Simulation summary

Ru(C2H5)(CO)2* fragmentation step giving Ru(CO)2* + C2H5* on an Ru(10-11) slab / rev-vdW-DF2 (remark: the barrier may be far too high, as the path may not begin at the reactant's lowest pose) / Ru-C separation at the saddle point for the dissociating bond: 2.92 Å / ν‡ (magnitude of the imaginary frequency, fixed slab): 177 1/cm / net QTAIM charge on the adsorbate in the transition state: -0.77 e / ZPE correction to the forward barrier: -0.08 eV
the reaction RuCp2* → Ru(Cp)* + (Cp)* on Al-terminated RuAl(100) / rev-vdW-DF2 (remark: the saddle is mainly another motion than the bond's breaking) / Ru-C separation at the saddle point for the dissociating bond: 2.24 Å / ν‡ (magnitude of the imaginary frequency, fixed slab): 53 1/cm / net QTAIM charge on the adsorbate in the transition state: -1.64 e / ZPE correction to the forward barrier: -0.18 eV
surface step RuCl(CO)(ads) → RuCl(ads) + CO(ads) on CsCl-structured RuSi(110) with mixed Ru/Si termination / rev-vdW-DF2 / Ru-C separation at the saddle point for the dissociating bond: 2.41 Å / ν‡ (magnitude of the imaginary frequency, fixed slab): 107 1/cm / net QTAIM charge on the adsorbate in the transition state: -1.15 e / ZPE correction to the forward barrier: -0.03 eV